compound & system & theory & e²qQ/h for ¹¹B [MHz] & spin density integrated over the atom's Voronoi cell [electrons] \\
\hline
cubic boron nitride & N-site vacancy neighboring a C dopant on a N site, charge +1, spin 1/2, about Cs symmetry, nucleus: B with 3 N at 1.50 Å, with the most spin & r2SCAN on HSE06 geometries & 3.13 & 0.234 \\